DFT results

* Cu₂ZnSiS₂Te₂ in #5, arsenic substitutional on sulfur, 1 in 8: HSE06 hybrid DFT (remark: doubtful: it includes the strain energy of another functional's geometry) substitution energy 1.56 eV